DFT results

Q: What does PBEsol, with HSE06's band energies give for CsBaBr3 (cesium barium bromide) (R3c, #161)?
A: The acoustic phonons' share of the electrons' resistance, to the nearest 5% is 5 %, the momentum relaxation time of electrons is 5 fs, the electron mobility from full matrix elements, along the best axis is 22 cm²/(V s), the size of the Seebeck coefficient with 10¹⁸ electrons per cm³, by that model is 380 μV/K, the electrons' density-of-states mass on HSE06's bands is 0.41 mₑ and the acoustic phonons' share of the holes' resistance, to the nearest 5% is 10 %.

Q: What does PBEsol, with HSE06's band energies give for hexagonal InGaO3 (P63/mmc)?
A: The acoustic phonons' share of the electrons' resistance, to the nearest 5% is 0.00 %, the momentum relaxation time of electrons is 50 fs, the electron mobility from full matrix elements, along the best axis is 380 cm²/(V s), the size of the Seebeck coefficient with 10¹⁸ electrons per cm³, by that model is 260 μV/K, the electrons' density-of-states mass on HSE06's bands is 0.24 mₑ and the electron mobility in the basal plane, where the crystal is tetragonal, trigonal or hexagonal is 380 cm²/(V s).